ordered PbS$_{0.75}$Te$_{0.25}$ [Amm2], v$_\text{Te}$[0], 32-atom simulation cell / DFT-r2SCAN / calculated HOMO-LUMO gap 0.165 eV
Al$_{3}$CuRh$_{4}$ [R-3m], v$_\text{Cu}$[0], 32-atom simulation cell / DFT-r2SCAN / density of states within about 0.4 eV of the Fermi energy 0.373 states/eV per atom
ordered Ga$_{0.4}$Al$_{0.6}$P [I-4m2], O$_\text{i}$[0], 50-atom supercell, referenced to the pure elements / MACE-MPA-0 (machine-learned potential) / formation energy -2.0 eV
N$_{8}$Nb$_{3}$Ta$_{4}$Zr [P3m1] / DFT-PBEsol (remark: doubtful) / density of states within about 0.4 eV of the Fermi energy 0.249 states/eV per atom
C$_{2}$Hf$_{4}$SbTe [P-6m2], Si$_\text{Sb}$, sublattice concentration 1/4 / rMS-RPBEl / density of states within about 0.4 eV of the Fermi energy 0.331 states/eV per atom
BaIn$_{4}$Zn [Cmcm], (110) surface plane, film 4.5 angstroms in thickness / DFT (LDA) (remark: doubtful: it includes the strain energy of another functional's geometry) / surface energy per unit area 0.8 J m-2
PtSbSe [P3m1], (11-20) surface plane, film 15.5 angstroms in thickness / DFT-r2SCAN / mean distance to the closest neighbouring atom 2.563 Å / extent of the slab's atomic coordinates along the surface normal 14.83 Å / shortest nearest-neighbor distance 2.420 Å
HgSe$_{3}$Zn$_{2}$ [Cc] / Stillinger-Weber (force field) / softest optical mode frequency at q = 0 (negative if unstable) 60.02 cm-1